Calculations on Nb4CoNi5Al2 (No. 38) with DFT (PBEsol) yield a ΔE_f of -0.4 eV atom⁻¹. Calculations on SrCaPd2CuGe3 (No. 1) with r2SCAN+D3(BJ) (remark: doubtful: it includes the strain energy of another functional's geometry) yield a ΔE_f of -0.6 eV atom⁻¹. Calculations on YbRu2Si2 (No. 139) with r2SCAN meta-GGA yield a ΔE_f of -0.9 eV atom⁻¹. Calculations on MnIr2Al4 (No. 166) with rev-vdW-DF2 (remark: doubtful: it includes the strain energy of another functional's geometry) yield a ΔE_f of -0.7 eV atom⁻¹.